DFT results

At the HSE06 on r2SCAN geometries level, an O atom (bonded to 2 In and 1 Ga; 3.71 Å from the defect) at interstitial H (charge -1; as a hydroxyl; nearest metals Zn at 2.5 Å, In at 2.5 Å, In at 2.7 Å, Zn at 2.7 Å and Zn at 2.8 Å) in a-InGaZnO4 obtained at a quenching rate of 270 K ps⁻¹ (remark: such values missed their lab check; a learned potential made the glass; the structure isn't a minimum in HSE06; it may ionize in a larger cell; metals trap two of the electrons, and in HSE06 such forms are almost never as stable as charge +1; includes a lasting rearrangement of the glass) shows a ¹⁷O quadrupole coupling C_Q (eQV_zz/h) of 5.91 MHz.